Computed values

Crystal  System  Functional  Remark  Final-state energy minus the summed energies of the separate neutral passivated site and gas-phase H2 molecule [eV]
a Ga dangling bond (backed by two As and one O) near the interface of Al2O3 on cation-terminated In0.5Ga0.5As(001)  0.5 Å into the In0.5Ga0.5As from interface 2, the lower cation-terminated (001) face of In0.5Ga0.5As against Al2O3, total charge 0, reaction: among the atoms of Ga-H + H′2, a step that breaks In-H and H-H and forms Ga-H, In-O and H-H  HISS  one path at one site in one model; not checked against measurements  0.21